First-principles data

step NbBr<sub>2</sub>* + H* → NbBr* + HBr* on NbSi<sub>2</sub>(10-12) with Si termination
functional: rev-vdW-DF2
Nb-Br distance in the transition state (breaking bond): 3.26 Å
Br-H distance in the transition state (forming bond): 1.69 Å
magnitude of the transition state's imaginary frequency (rigid slab): 634 cm-1
net Bader charge on the adsorbate in the transition state: 0.28 e
zero-point correction to the forward barrier: -0.12 eV